DFT results

ZrV2N3 [P-3m1], (10-10) surface, 7.8 Å film by PBE => workfunction 4.4 eV
bismuth, (112̄0)-oriented film, thickness ~12 Å, Sb replacing the outermost Bi atoms by HSE06 (remark: doubtful: the step to a band edge, which was taken from another method's bands, may not hold here) => workfunction 4.7 eV